Simulation summary

Crystal	Space group	Case	Functional	Remark	Result
the gas-phase ion-pair formation e⁻ + Zn(OH)(iPr-amd) → Zn(OH)⁻ + iPr-amd⁺ (rearranged) + e⁻	-	iPr-amd: N,N'-diisopropylacetamidinato	B2GP-PLYP-D3(BJ)//ωB97X-D3(BJ)	not checked against measurements	0 K thermochemical threshold energy 7.74 eV
a-Ga₂O₃	-	O atom (of a hydroxyl; neighbours Ga at 1.92 Å (which has 5 O), Ga at 1.99 Å (6 O); H at 0.972 Å; 0.97 Å from the defect) at interstitial H (charge -1; as a hydroxyl; nearest metals Ga at 2.3 Å, Ga at 2.5 Å, Ga at 2.6 Å, Ga at 2.9 Å and Ga at 3.2 Å)	r2SCAN	such values missed their lab check; a learned potential made the glass; metals trap two of the electrons, and in HSE06 such forms are almost never as stable as charge +1; includes a lasting rearrangement of the glass	C_Q (e²qQ/h) of ¹⁷O -6.84 MHz; electric field gradient asymmetry parameter 0.51
the gas-phase dissociative ionization e⁻ + AsF2Cl → AsF2⁺ + Cl + 2 e⁻	-	-	r²SCAN-D4//ωB97X-D3(BJ)	not checked against measurements	0 K thermochemical threshold energy 12.68 eV
a-InGaZnO₄	-	O atom (bonded to 2 In and 1 Ga; 2.71 Å from the defect) at an O vacancy holding one H (charge +1; as H on metal; the missing O was bonded to 3 In and 1 Zn; nearest metals In at 2.1 Å, In at 2.3 Å, In at 2.4 Å, Zn at 2.4 Å and Zn at 3.0 Å)	r2SCAN	not checked against measurements; a learned potential made the glass; without the cell's charged background, about 0.2 eV higher per unit of positive charge; with the core hole its sign may differ	initial-state O 1s core-level binding energy shift relative to the O average in the defect-free film 0.17 eV; initial-state contribution to the O 1s binding energy shift, referenced to the same atom with no defect present 0.34 eV
a-InGaZnO (In:Ga:Zn = 1:4:1)	-	O atom (neighbours Ga at 1.86 Å (which has 4 O), Ga at 1.88 Å (4 O), Zn at 1.99 Å (3 O); 2.93 Å from the defect) at an O vacancy holding one H (charge +1; as H on metal; the missing O was bonded to 1 In and 2 Ga; nearest metals Zn at 2.0 Å, In at 2.3 Å, Ga at 2.7 Å, Ga at 3.1 Å and Ga at 3.4 Å)	HSE06 on r²SCAN geometries	such values missed their lab check; a learned potential made the glass; includes a lasting rearrangement of the glass	C_Q (e²qQ/h) of ¹⁷O 4.64 MHz; electric field gradient asymmetry parameter 0.33
gas-phase reaction SiMe2(NMe2)2 → SiMe2(NMe2) + NMe2	-	-	PBE0-D3(BJ)	not checked against measurements	bond dissociation energy at 298 K (as an enthalpy) 377.9 kJ mol⁻¹; entropy change of the reaction at 298 K and 1 bar 201 J/(mol K)
Si-H cleavage reaction between the HF₂⁻ anion and SiGe in aqueous media (cluster model: Si(GeH₃)₂F-H)	-	3 further explicit waters, etchant at 1 mol/L, associative path	ωB97M-V/C-PCM//B3LYP-D4	this method missed its lab check; B3LYP-D4 and ωB97M-V disagree, so the saddle may be misplaced	Gibbs energy of activation at 25 °C taken as the largest increase from the reactants or any preceding minimum 56.9 kJ mol⁻¹; log10 of the Eyring rate constant per bond (s⁻¹) at 25 °C and 1 M etchant 2.8
polar orthorhombic ZrO₂ (space group Pca2_1) with 6.25% of the cations replaced by Y and 6.25% by Nb	-	clamped to the polar phase's (001) plane at -2% biaxial strain, in its own lowest orientation, one quasi-random Zr28Y2Nb2O64 cell	HSE06 on r²SCAN+rVV10 geometries	not checked against measurements	calculated E_g (counting any defect levels) 4.69 eV
bare MgO(100)	-	Si atom (in H9NSi3; bonded to 2 H and N, and to O of the surface) of reacted trisilylamine (rearranged), coverage 0.71 per nm²	r²SCAN ΔSCF on r²SCAN+rVV10 geometries	its lab check passed, but had no case like this; other products may be lower	Si 2p3/2 core-electron binding energy (CEBE) from the adsorbate-free substrate's vacuum level on a scale anchored to one measured line 105.69 eV
clean RuAl(110) slab	-	O atom (bonded to H and C, and to Ru of the surface) of intact adsorbed acetic acid, coverage 1.00 per nm²	r²SCAN ΔSCF on r²SCAN+rVV10 geometries	not checked against measurements	O 1s BE shift (adsorbate-free surface WF added, ref. O bound to H and C in AcOH gas) -2.21 eV; initial-state part of the O 1s shift (relative to O bonded to H and C in gaseous AcOH, after adding the adsorbate-free surface's work function) 1.17 eV; final-state (screening) part of the O 1s shift (relative to O bonded to H and C in gaseous AcOH, after adding the adsorbate-free surface's work function) -3.38 eV
NiCl2(10-14)	-	ligand transfer Cl* + Zn(C2H5)2 → C2H5* + ZnCl(C2H5), which hands C2H5 to a top Ni atom (originally bonded to 5 Cl), 1.44 nm² cell	rev-vdW-DF2//r²SCAN+rVV10	r2SCAN+rVV10 missed its lab check on barriers; a lower path may exist; a spin crossing wasn't calculated; its electronic state is in doubt; the saddle may be that of another motion	barrier height measured from the adsorbed state 0.24 eV; E_TS relative to the separated reactants -0.51 eV; reverse barrier from an intermediate 0.57 eV; effective activation energy E_a,eff (largest uphill climb from any state to a later one, desorption included) 0.80 eV
the reaction RhCl(PF3)2* → RhCl(PF3)* + PF3* on Al/Rh-terminated RhAl(110)	-	-	harmonic transition-state theory on r²SCAN+rVV10//rev-vdW-DF2	the same calculation in rev-vdW-DF2 missed its lab check on barriers; it probably has a faster way to split; only an estimate, as no saddle converged	base-10 logarithm of the forward reaction rate constant in s⁻¹ at 200 °C 5.8; base-10 logarithm of the forward reaction rate constant in s⁻¹ at 300 °C 7.2; base-10 logarithm of the forward reaction rate constant in s⁻¹ at 400 °C 8.1; lg(k_rev/s⁻¹) at 300 °C, site-normalised, unit coverages -2.1; log10 γ at 300 °C, γ = reaction probability per gas-surface collision 0.0
amorphous MoO₃ with 4.1 OH/nm² (model of the native oxide on Mo)	-	reaction O-H* + MoCl5 → O-MoCl4* + HCl at a full inhibitor layer of aniline (bound by aniline + OH* → C6H6N* + H2O; 2.7 per nm²), 1.46 nm² cell	rev-vdW-DF2//r²SCAN+rVV10	not checked against measurements; a higher saddle may lie on the way; a structure isn't fully relaxed; from a constrained structure, not a true saddle; one patch of a glass that a learned potential made	apparent activation energy relative to the separated reactants -0.42 eV; barrier height measured from the adsorbed state 0.62 eV; ΔE_TS, inhibited minus uninhibited surface, each at its best site -0.20 eV
ZB GaAs	-	B_Ga–V_Ga, charge -3, Cs symmetry, local vibrational mode: the highest of 3	HSE06 at r²SCAN's lattice	-	harmonic vibrational frequency (64-site supercell, single k-point) 564 1/cm
bare β-Si3N4(0001)	-	F atom (bonded to Si of the surface) of reacted HF (split into F (on Si) and H (on N)), coverage 0.67 per nm²	HSE06 ΔSCF on r²SCAN+rVV10 geometries	not checked against measurements; the surface is metastable, as it has a lower form; other products may be lower	F 1s core-level shift with respect to H-bound F in gaseous HF -2.78 eV
a-InGaZnO (In:Ga:Zn = 5:1:3)	-	H atom (neighbours In at 1.88 Å (which has 6 O), In at 1.91 Å (5 O); nearest O at 2.29 and 2.41 Å) at interstitial H (charge -1; as H on metal; nearest metals In at 1.9 Å, In at 1.9 Å, In at 2.5 Å, In at 2.8 Å and Zn at 3.3 Å)	LAK on r²SCAN geometries	such values missed their lab check, which had only other elements; a learned potential made the glass; usually not the lowest form at this charge	²H NMR quadrupolar coupling parameter C_Q 0.045 MHz; electric field gradient asymmetry parameter 0.55
IrSi	Pnma	free-standing (100) nanofilm (thickness 0.83 nm), 9 atomic layers, both faces Si-terminated and cut 1.00 Å above the next Ir layer	RPBE on rescaled r²SCAN geometries	-	DOS at E_F 0.561 states/(eV atom)
HfO₂/GaAs(110) interface	-	Hf atom (bonded to 6 O at 2.03 to 2.13 Å; 4.1 Å into the amorphous HfO2 from the interface) in a stack	PBEsol ΔSCF on HSE06 geometries	atoms' shifts narrowly missed their lab check; one small model of the interface; the frozen core made Hf's shifts 21% too large in test molecules	Hf 4f BE shift (reference: mean peak position inside the amorphous HfO₂ film) -0.30 eV; initial-state (IS) term of the Hf 4f core-level shift (CLS) with the mean line inside the amorphous HfO₂ taken as zero -0.27 eV; final-state (relaxation) component of the Hf 4f chemical shift referenced to the mean peak position inside the amorphous HfO₂ -0.03 eV
Cl-doped Σ5 (210)[001] symmetric tilt grain boundary in fcc Rh	-	substituting for Rh, 1.24 solute atoms per nm²	r²SCAN + Landauer transport	this method missed its lab check on pure metals' clean boundaries; may not be converged	increase in resistance-area product over the clean boundary 0.074 fΩ m²; RA product 0.384 fΩ m²; average probability of electron reflection 47.5 %; Landauer conductance per unit cross-sectional area 1.237 ×10¹⁵ S/m²
Si-Si cleavage step of SiGeSn etching by aqueous HF (modeled with the Si(SiH₃)(SnH₃)(OH)-SiH₃ cluster)	-	3 further explicit waters, etchant at 1 mol/L, associative path	ωB97M-V/SMD//B3LYP-D4	this method missed its lab check	G_rel of the reactant complex (RC) at 25 °C, with the infinitely separated reactants set to zero 24.0 kJ mol⁻¹; first transition-state Gibbs energy referenced to infinitely separated reactants (silicon–fluorine bond formation and 2 hydrogen transfers, 25 °C) 59.0 kJ mol⁻¹; G(adduct intermediate) − G(separated reactants) at 25 °C 43.6 kJ mol⁻¹; Gibbs free energy change from the separated reactants to the product complex at 25 °C -83.2 kJ mol⁻¹
reaction 7 NiSi2(s) + Ni(CH2CHCH2)2(g) → 8 NiSi(s) + 6 SiC(s) + 5 H2(g)	-	-	rev-vdW-DF2	this method missed its lab check, putting depositions too far uphill	ΔE_elec of reaction -5.51 eV; free energy change of the reaction at 200 °C, 1 bar of each gas -8.08 eV; free energy change of the reaction at 300 °C, 1 bar of each gas -8.41 eV; free energy change of the reaction at 400 °C, 1 bar of each gas -8.75 eV
process InHFCl(g) + e⁻ → InHCl(g) + F⁺(g) + 2e⁻	-	-	CCSD(T)//ωB97X-D3(BJ)	not checked against measurements	0 K thermochemical threshold energy 22.17 eV
TiSi2	Cmcm	H trapped at a vacancy of Si, the lowest of the inequivalent Si sites	r2SCAN	not checked against measurements	log10 of the vacancy-to-host-atom ratio at which half of the hydrogen is trapped at 100 °C -14.9; log10 of the vacancy-to-host-atom ratio at which half of the hydrogen is trapped at 400 °C -8.5; log10 of the vacancy-to-host-atom ratio at which half of the hydrogen is trapped at 800 °C -5.5
amorphous SiO₂ with 4.1×10¹⁴ OH/cm²	-	reaction [CHO2]* + Mo(CO)6 → [CHO2]Mo(CO)5* + CO at a full inhibitor layer of HCOOH (bound by HCOOH + OH* → CHO2* + H2O; 4.1 per nm²), less one molecule per cell,, 1.45 nm² cell	rev-vdW-DF2//r²SCAN+rVV10	not checked against measurements; one patch of a glass that a learned potential made; the slab has a lower form	energy change of reaction from isolated reactants to adsorbed products 0.30 eV; reaction energy to the fully separated products, referenced to the separated reactants 0.44 eV